Compound; Symmetry; Case; Method; Remark; Result
H2CdF4; C2/m; at 2.5 GPa; PBEsol; -; "cell parameter a 9.630 Å; unit-cell parameter b 3.863 Å; cell parameter along the c axis 3.850 Å; mass density 4.527 g/cm^3; mean distance to the closest neighbouring atom 1.303 Å; shortest center-to-vertex distance in the Cd coordination polyhedron 2.285 Å"
Mn2NiGaN; P4/mmm; -; LDA; -; "density of states within about 0.2 eV of the Fermi energy 0.582 states/eV per atom; spin polarisation near the Fermi level -5.71 %; maximum atom-resolved spin moment 1.419 μ_B; spin-orbit-induced magnetic anisotropy energy (positive for an easy axis) 0.003 meV atom⁻¹; volumetric magnetocrystalline anisotropy Kmc (positive for easy axis, negative for easy plane) 0.045 MJ/m³; mL (most magnetic element) 0.011 μ_B"
Bi2Sb2STe5; R3m; -1% uniaxial strain along [11-20]; HSE06+D3; -; theoretical VBM–CBM gap 0.8 eV
MgPb2S2Se; I4mm; -; PBEsol; -; E_form -0.8 eV atom⁻¹
SrBiO3; P2_1/c; +3% biaxial strain in the (010) plane; r2SCAN-L; -; me* 0.41 m₀
Cd3Be2STe4; Cm; -; PBEsol; without LO-TO splitting; highest phonon wavenumber at q = 0 (without LO–TO splitting) 539 cm-1
Cu2MnHfS4; I-42m; +2% biaxial strain in the (010) plane, other dimensions held; vdW-DF-C09; -; maximum atom-resolved spin moment 4.333 μ_B
Hf3ZrP4; P3m1; -; PET-OMAD-S (machine-learned potential); -; atomic volume 18 Å^3/atom
ordered Sn0.5Ge0.5; C2/m; -1.6% biaxial strain in the (001) plane; PET-MAD-S 1.6 (machine-learned potential); -; atomic volume 28 Å^3/atom
Pb3MgS4; Pmn2_1; -; HSE06; -; theoretical Eg^dir 1.336 eV
Mg6SnSiNF; F-43m; -2.4% uniaxial strain along [111]; r2SCAN; -; "elastic strain energy 3.657 meV atom⁻¹; uniaxial stress (+ tensile, − compressive) -3.055 GPa"
Zr3VIn2C2; P3m1; -; r2SCAN; -; E_form -0.7 eV atom⁻¹
Rb3KIn4Bi4H4; R3m; -; HSE06; -; "mass density 5.149 g/cm^3; mean distance to the closest neighbouring atom 2.375 Å; cell parameter a 9.392 Å; cell parameter along the c axis 20.20 Å; mean distance d_avg of the 3 nearest atoms from the Bi site 2.923 Å"
Y2CoReCSi2; Cm; -; PBEsol; -; E_form -0.7 eV atom⁻¹
zincblende MgSe; -; +2.25% shear strain between [001] and [110]; PBEsol; -; "harmonic mean of the directional hole effective masses 0.524 m₀; elastic strain energy 0.932 meV atom⁻¹; shearing stress (τ) 0.506 GPa"
Pt3TiTeSe7; Cm; -; rev-vdW-DF2; -; atomic volume 22 Å^3/atom